{"compound": "Ru(0001), with a full layer of H in fcc hollows", "system": "surface Ru atom (bonded to 3 H and 9 Ru, and to Si of the adsorbate; 0.1 Å above the adsorbate-free surface's top heavy atom) beside intact adsorbed SiH3(NEt2), coverage 0.99 per nm²", "method": "r2SCAN ΔSCF on r2SCAN+rVV10 geometries", "remark": "its lab check passed, but had no case like this", "Ru 3d5/2 binding energy (referenced to the Fermi level, calibrated to one measured line) [eV]": 279.73, "binding energy offset of the ruthenium 3d5/2 photoemission peak from the substrate's own peak [eV]": -0.26, "Ru 3d5/2 BE shift from the substrate line (initial-state part only) [eV]": -0.16, "final-state component of the Ru 3d5/2 CLS (referenced to the substrate line) [eV]": -0.10}